## Si(001)-(2×1):H with rebonded SB steps, reaction H(g) + H* → H2(g) (abstraction by a radical) at a surface Si atom that is rebonded to a step, 4.73 nm² cell
r2SCAN+rVV10 results
remark: not checked against measurements
reaction energy from separated reactants to separated products: -1.16 eV
energy change from separated reactants to products still adsorbed on the surface: -1.18 eV
desorption energy of the gaseous product: 0.02 eV

## CF2O* dissociation to CFO* + F* at the (111) surface of iridium
r2SCAN+rVV10//rev-vdW-DF2 results
remark: not checked against measurements
ΔE of reaction with adsorbates at infinite separation: -0.59 eV